Calculated properties

| crystal | symmetry | system | method | remark | result |
|---|---|---|---|---|---|
| α-cristobalite SiO2(101) with 4.9 F per nm², after adsorbing 3.7 HF per nm² | - | 1.63 nm² cell | r2SCAN+rVV10 | a rebuilt layer, which a real surface needn't reach | Q_Bader (mean) of added F bound to 1 Si -0.86 e; mean F-Si bond length for added F bonded to 1 Si 1.577 Å |
| gaseous GeH3(SMe) | - | name: (methanethiolato)germane | B2GP-PLYP-D3(BJ)//ωB97X-D3(BJ) | not checked against measurements; the ion is at best metastable | adiabatic EA -0.35 eV; anion vertical detachment energy 1.23 eV |
| amorphous MoO₃ with 4.1 × 10¹⁴ OH/cm² (model of Mo native oxide) | - | reaction SiMe2(NMe2)2 → SiC6H18N2(H)* (in which the surface's O-H bond parts, with what it took from the surface in brackets; SiMe2(NMe2)2 = bis(dimethylamino)dimethylsilane), cell footprint 1.46 nm² | HSE06-D3(BJ)//r2SCAN+rVV10 | not checked against measurements; one patch of a glass that a learned potential made | reaction energy with the products still adsorbed, referenced to the separated reactants -1.71 eV |
| the reaction N(CH3)3* → CH3N(CH2)CH3* + H* on Rh(111) | - | - | rev-vdW-DF2 | - | C–H distance in the transition state, breaking bond 1.47 Å; magnitude of the imaginary frequency at the transition state in the rigid-slab approximation 958 1/cm; net adsorbate charge at the transition state from Bader analysis 0.11 e; ZPE(TS) − ZPE(reactant state) -0.16 eV |
| antipolar orthorhombic (Pbca) Hf0.5Zr0.5O2 with Ca on 3.12% of the cation sites and compensating vacancies on 1.56% of the O sites | - | clamped to the polar phase's (111) plane at 0% biaxial strain, in its own lowest orientation, one quasi-random Zr16Hf15CaO63 cell | r2SCAN+rVV10 | - | effective coordination number (ECN) of O 3.4; mean bond length around O 2.141 Å |
| Mg–I pair (neutral atoms, isolated) | - | lowest state found, classical two-body scattering using the repulsive portion of V(R), COM collision energy | scalar-relativistic PBE0 | not checked against measurements | σMT(E = 100 eV) 3.99 Å²; σMT(E = 300 eV) 2.33 Å²; σMT(E = 1000 eV) 1.18 Å²; σMT(E = 3000 eV) 0.550 Å² |
| gas-phase reaction BiH2(iPr) → BiH + C3H8 | - | - | r2SCAN-D4//PBE0-D3(BJ) | not checked against measurements; spin-orbit coupling is treated only roughly | ΔH(298 K) of reaction -26.2 kJ mol⁻¹ |
| the reaction P2* → 2 P* on Si-terminated CoSi2(111) | - | - | harmonic transition-state theory on optB88-vdW//rev-vdW-DF2 | the same calculation in rev-vdW-DF2 missed its lab check on barriers; the saddle has no imaginary mode on a rigid slab | 200 °C forward rate constant, log10(k/s⁻¹) 9.3; 300 °C forward rate constant, log10(k/s⁻¹) 9.9; 400 °C forward rate constant, log10(k/s⁻¹) 10.3; 300 °C reverse rate constant per site at unit coverages, log10(k/s⁻¹) 11.8 |
| pristine m-HfO₂(1̄11) | - | ordered monolayer of the carboxylic acid C5H10O2 (R-COOH → RCOO* + H*, R = butyl, H* on a surface anion) | optB88-vdW on rev-vdW-DF2 geometries | not checked against measurements; a small difference, which magnifies errors | energy change per molecule added on taking the packing density from 2.29 to 4.58 per nm² (negative if energy is released) -1.9 eV |
| reaction Al(N(CH3)2)3* + TiCpCl3* → Al(N(CH3)2)3Cl* + TiCpCl2* on Al-terminated γ-TiAl(110) | - | - | optB88-vdW//rev-vdW-DF2 | the same calculation in rev-vdW-DF2 missed its lab check; close to its periodic image, so may depend on the cell's size | energy barrier measured from the isolated adsorbed reactants 0.59 eV |
| gas-phase reaction MoF5 → MoF4 + F | - | - | a collision-limit estimate on ωB97M-V//PBE0-D3(BJ) with Lindemann falloff | not checked against measurements | upper-limit log10 k (k in s⁻¹) at 300 °C with 100 Pa of N₂ as bath gas -18.1 |
| amorphous In-Ga-Zn oxide (In:Ga:Zn = 1:3:2) | - | O atom (bonded to 1 In, 2 Ga and 1 Zn; 2.40 Å from the defect) at an O vacancy holding two H (charge +2; as one H on metal and a hydroxyl; the missing O was bonded to 2 In and 1 Ga; nearest metals Ga at 1.9 Å, In at 2.1 Å, In at 2.2 Å, Ga at 3.2 Å and Ga at 3.2 Å) | HSE06 on r2SCAN geometries | such values missed their lab check; a learned potential made the glass | ¹⁷O quadrupolar coupling constant C_Q -3.56 MHz |
| zinc-blende GaSb | F-43m | Sn on Ga's site | DD-RSH-CAM + a hydrogenic model with r2SCAN's band mass | an unsure finite-size correction; spin-orbit coupling matters here, and is left out; this method missed its lab check | ε(0/+1) − Ev 1.01 eV; Ec − ε(0/+1) 0.00 eV |
| Ti–W pair (neutral atoms, isolated) | - | b = 0 trajectory on the lowest electronic state found, as a function of relative translational energy | scalar-relativistic LDA | not checked against measurements; lacks spin-orbit coupling, which matters here | closest-approach distance at 1 eV 1.524 Å; closest-approach distance at 3 eV 1.484 Å; closest-approach distance at 10 eV 1.385 Å; closest-approach distance at 30 eV 1.242 Å; closest-approach distance at 100 eV 1.034 Å |
| unsupported (101) nanosheet comprising 8 cationic layers of orthorhombic Pca21-ZrO₂ | - | bulk P ∥ c, 1×2 cell, 3 × [F⁻(ads) on the +P face, substitutional F_O on the −P face] per 74 Å² cell | LDA on r2SCAN+rVV10 geometries | not checked against measurements; includes the effect of the field from its faces' net charge | area-normalized excess energy ΔE/2A (average of both faces, relative to the crystal and free HF and H₂O at 0 K) 0.926 J/m2; energy with respect to the bulk monoclinic (P21/c) phase and isolated HF and H₂O molecules at 0 K 308.1 meV per cation; energy change relative to the clean slab per surface charge pair added, with HF uptake and H₂O release (negative if favourable) -3.383 eV |
| H-passivated Si(111) surface with one H bonded to each top-layer Si | - | band of the Mo-Cl stretch of Cl bonded to Mo (mixed with the skeletal bend at Mo bonded to Cl, two O and Si; one mode per cell) at the reacting site after the step Si-H* + MoO2Cl2 → Si-MoO2Cl* + HCl, cell covering 1.2 square nanometres | rev-vdW-DF2 | the product may have lower forms | harmonic frequency 429 1/cm |
| 8-formula-unit anatase TiO₂ cell containing 1 Sc_Ti and 1 F_O | - | lowest arrangement found, stress-free, space group Cmm2 | GGA-PBEsol | not checked against measurements | frequency of the lowest optical mode at Γ in the 24-atom cell without LO-TO splitting 64 1/cm; highest Γ-point optical phonon frequency (24-atom cell, without LO-TO splitting) 827 1/cm |
| gas-phase reaction AlH(NiPr₂)⁻ → AlH⁻ + NiPr₂ | - | - | ωB97M-V//ωB97X-D3(BJ) | not checked against measurements | energy change on dissociation at 0 K 3.40 eV |
| SiMe3(OH) adsorbed on bare α-Al2O3(0001) | - | coverage 0.73 per nm², reacted: split into SiC2H7O (on Al and O) and CH3 (on Al), 1 Si-C bond opened | HSE06-D3//r2SCAN+rVV10 | not checked against measurements; other products may be lower | energy of reactive adsorption from the gas phase, negative for exothermic adsorption -2.14 eV |
| Cl diffusion in θ-CuAl₂ toward the Al-terminated (001) surface | - | Cl areal density 1.4 nm⁻², from the energetically preferred site 2.15–4.3 Å below the surface to that in the top 2.15 Å | rev-vdW-DF2 | not checked against measurements; metastable, as a structure with a displaced host atom lies lower | overall activation barrier Ea (not ZPE-corrected) 0.64 eV; change in the energy barrier on including zero-point energy -0.01 eV; attempt frequency at 300 °C 4.4e+12 s⁻¹ |
| ScZn₂ | P6₃/mmc | structure optimized with r2SCAN | GGA-PBEsol | - | a-axis ρ₀λ figure of merit in the constant-mean-free-path approximation 11.6 ×10⁻¹⁶ Ω m²; (ρ₀λ)_c, constant mean free path 15.3 ×10⁻¹⁶ Ω m²; ratio λ/⟨σ⟩ of mean free path to direction-averaged conductivity (constant λ) 12.7 ×10⁻¹⁶ Ω m² |
| a-SiCN:H with 39 at.% H (modeled as Si₃₆N₂₂C₂₈H₅₄) | - | reaction Si-N + HCl → Si-Cl + H-N of one molecule with one Si-N bond, one representative scissile bond of 1.77 Å making angles of 113° and 119° at N, first shells: 1 N and 3 C around the attacked Si, 3 Si around the leaving N | r2SCAN+rVV10 | the glass is a bond-switching model | ΔE_ZPE (free gas + empty glass → pre-reactive complex) 0.03 eV; ZPVE contribution to the reaction energy ΔEr (w.r.t. the gas-phase reactant and guest-free glass) 0.14 eV |
| InGaZnO4 | P2/m | interstitial H next to interstitial O, Ga and Zn ordered in rows, charge -1, atom: O with 1 H at 0.96 Å, 1 Ga at 1.92 Å, 2 Zn at 1.93 to 1.94 Å and 3 O at 2.35 to 2.40 Å, part of the defect | r2SCAN ΔSCF | such values missed their lab check | O 1s BE shift referenced to the mean over O sites in the pristine host 0.23 eV; initial-state contribution to the O 1s core-level shift relative to the average over O sites in the perfect crystal -0.70 eV; screening contribution to the O 1s binding-energy shift vs. the oxygen site average in the pristine crystal 0.93 eV |
| Cl-covered Ni(111) at a coverage of 19.2 Cl atoms/nm², starting from the clean surface | - | removal of one surface atom as Ni(g), simulation cell with a 0.62 nm² cross-section parallel to the surface | RPBE//r2SCAN+rVV10 | not checked against measurements; a lower structure may exist; a rebuilt layer, which a real surface needn't reach; an upper bound; its electronic state is in doubt | energy of removal at the most favourable site found, using surface ligands where any are needed 3.66 eV |
| an isolated pair of neutral Be and K atoms | - | lowest electronic state found, spin-unrestricted | scalar-relativistic r2SCAN | - | difference between the numbers of majority- and minority-spin electrons at 2.2 Å 1; difference between the numbers of majority- and minority-spin electrons at 2.4 Å 1; difference between the numbers of majority- and minority-spin electrons at 2.6 Å 1; difference between the numbers of majority- and minority-spin electrons at 2.8 Å 1; difference between the numbers of majority- and minority-spin electrons at 3 Å 1 |
| w-aluminum nitride | - | point defect Au_Al, direction-averaged, q = -2, n_def = 1e20 cm⁻³, carrier-phonon scattering not included | HSE06 (partly with r2SCAN force constants) + T-matrix and Boltzmann transport | the same calculation in r2SCAN missed its lab check on dopants that give free carriers; the defect's scattering is probably a little low; may not be converged in the phonon mesh; from a small supercell, whose images affect the defect strongly | phonon thermal conductivity at 200 K 141 W/mK; phonon thermal conductivity at 400 K 97.9 W/mK; phonon thermal conductivity at 600 K 73.4 W/mK |
| 4H-SiC | P63mc | In on C's site, 4H polytype, hexagonal (h) C site, charge +1, 2 unpaired electrons, no free-carrier scattering, averaged over directions | HSE06 (partly with r2SCAN force constants) + T-matrix and Boltzmann transport | the same calculation in r2SCAN missed its lab check on dopants that give free carriers; the defect's scattering is probably a little low; leaves out scattering by the defect's spin or reorientation; from a small supercell, whose images affect the defect strongly | threshold defect concentration (10% decrease in lattice thermal conductivity κ_lat, 300 K) 1.5e+18 cm⁻³; threshold defect concentration (50% decrease in lattice thermal conductivity κ_lat, 300 K) 2.4e+19 cm⁻³ |
| gas-phase reaction Pt(dmp)2 → Pt(dmp) + dmp | - | dmp: 3-dimethylaminopropyl | ωB97M-V//PBE0-D3(BJ) | not checked against measurements | bond dissociation enthalpy (BDE) at 298 K 423.3 kJ mol⁻¹; reaction Gibbs energy, ΔrG, at T = 298 K and p = 1 bar 347 kJ mol⁻¹; reaction Gibbs energy, ΔrG, at T = 500 K and p = 1 bar 294 kJ mol⁻¹; reaction Gibbs energy, ΔrG, at T = 700 K and p = 1 bar 242 kJ mol⁻¹ |
| tantalum nitride | P6̄m2 | isolated 0.44 nm thick (112̄0) slab, 3-atomic-layer film with current flowing along [0001] at 300 K | PBEsol on rescaled r2SCAN geometries | not checked against measurements | ballistic-limit G/W (chemical potential shift Δμ = -0.2 eV) 6.28 G₀/nm; ballistic-limit G/W (chemical potential shift Δμ = -0.1 eV) 6.20 G₀/nm; ballistic-limit G/W (chemical potential shift Δμ = +0.1 eV) 6.18 G₀/nm; ballistic-limit G/W (chemical potential shift Δμ = +0.2 eV) 6.15 G₀/nm |
| scandium | P6₃/mmc | (0001) lamella of four cubic-stacked layers, two-interface total | r²SCAN | not checked against measurements | planar fault energy 403 mJ/m²; unrelaxed fault energy 424 mJ/m² |
| reaction Si2H6* → 2 SiH3* on Mo/Si-terminated tetragonal MoSi2(110) | - | - | RPBE//rev-vdW-DF2 | not checked against measurements; an adsorbate has partly split | reaction energy with each species adsorbed separately 0.01 eV |
| aqueous cleavage of the Si-O bond of Si(OH)2-O in the ring Si(OH)2O(SiH2O) (a cluster model of strained SiO2) by water | - | associative reaction in pure water with 3 more waters included explicitly | DLPNO-CCSD(T)/CBS//B3LYP-D4 plus ωB97M-V/SMD solvation | this method missed its lab check | reactant-complex free energy at 25 °C, referenced to the free reactants 11.4 kJ mol⁻¹; ΔG_TS1 relative to the sum of the isolated reactants (Si–O bond making, T = 25 °C) 24.5 kJ mol⁻¹; G(first intermediate, adduct) − G(separated reactants) at 25 °C 7.3 kJ mol⁻¹; free energy of intermediate 2 (an adduct) with respect to the isolated reactants at 25 °C 27.7 kJ mol⁻¹; Gibbs free energy of TS3 (Si-O bond cleavage) relative to the separated reactants at 25 °C 39.9 kJ mol⁻¹; Gibbs free energy of the product complex relative to the separated reactants at 25 °C -87.2 kJ mol⁻¹ |